DFT results

When the reaction Rh(EtCp)(cod)* → Rh(cyclo[CH2CH2CHCHCH2CHCHCH])(EtCp)* + H* on Rh(111) precovered with 5.7 CO per nm² (1.57 nm² cell, cod: 1,5-cyclooctadiene) is calculated with r2SCAN+rVV10//rev-vdW-DF2 (remark: the same calculation in rev-vdW-DF2 missed its lab check on clean surfaces' barriers; the barrier may be too high, as the path starts above the reactants' lowest state; any barrier to entering the layer is left out; the slab's lower magnetic state isn't used), the energy of the activated complex relative to the reactant in the gas phase is -2.13 eV. We ran r2SCAN+rVV10//rev-vdW-DF2 on CH$_{3}$CH(CH$_{3}$)OH* decomposition to CH$_{3}$CH(CH$_{3}$)O* and H* on the (0001) face of ruthenium carrying 2.5 acetylacetonate groups per square nanometer (1.59 nm² cell, acac: acetylacetonate) (remark: the same calculation in rev-vdW-DF2 missed its lab check on clean surfaces' barriers; the barrier may be too high, as the path starts above the reactants' lowest state; any barrier to entering the layer is left out) and found that its energy of the activated complex relative to the reactant in the gas phase is -0.08 eV. We ran r2SCAN+rVV10//rev-vdW-DF2 on N$_{2}$H$_{4}$* → NH$_{2}$NH* + H* on Mo(321) precovered with 2.7 CH$_{2}$CHCH$_{2}$/nm² (A = 1.11 nm²) (remark: the same calculation in rev-vdW-DF2 missed its lab check on clean surfaces' barriers; any barrier to entering the layer is left out) and found that its energy of the activated complex relative to the reactant in the gas phase is -1.00 eV. We ran rev-vdW-DF2 on CH$_{3}$CH$_{2}$I* → C$_{2}$H$_{5}$* + I* on Ir(111) precovered with 7.8 CO/nm² (A = 1.03 nm²) (remark: this method missed its lab check on clean surfaces' barriers; the barrier may be too high, as the path starts above the reactants' lowest state; the layer rearranges into a higher form than its reference, and a lower one may exist; any barrier to entering the layer is left out; further bonds break past the saddle) and found that its energy of the activated complex relative to the reactant in the gas phase is 0.00 eV.